First-principles data

r²SCAN+rVV10 gives Cs6SiS4 [P63mc] a V/N of 38.0 Å3/atom.

perturbation theory (r²SCAN) predicts that GaAlSnTe [No. 9] has an optical dielectric constant (AMSET input) of 13.2.

G0W0 with spin-orbit coupling predicts that SrPdTeO6 [No. 149] has a calculated energy band gap of 3.65 eV.

r²SCAN predicts that Na2Te [Fm-3m] has a magnetization M of 0.00 μB/atom.

HSE predicts that wolframite-type MnMoO4 [P2/c] has an E_f of -2.00 eV per atom. Experimentally, MnMoO4 (C2/m) has a formation enthalpy of -284.8 kcal/mol (298 K, solution calorimetry).

r²SCAN predicts that Hf6CoAl2 [P-62m] has a shear modulus of 70 GPa and an E of 177 GPa.

strained cells' levels (r²SCAN, without spin-orbit coupling) gives Ag2In2TeS3 [No. 5] an electron deformation potential of 4.4 eV.

BSE on r²SCAN predicts that wolframite-type indium vanadate has a X-ray linear dichroism (XLD) at the oxygen K edge of 3.03 Mb and a Bethe-Salpeter exciton binding energy E_b of the first O 1s absorption peak of 1.4 eV.

r²SCAN+U predicts that manganese tellurite (MnTeO3) [No. 62] has a V/N of 13.1 Å3/atom.

r²SCAN gives YTaB4 [No. 191] a shear modulus of 226 GPa and an E of 512 GPa.

r²SCAN predicts that WMo2MnB4 [No. 38] has a shear modulus of 194 GPa and an E of 476 GPa.

DD-r²SCANH with spin-orbit coupling gives BaMo2O4(PO4)2 [No. 14] a difference between the lowest direct and fundamental band gaps (E_dir − E_g) in DD-r2SCANH of 0.07 eV.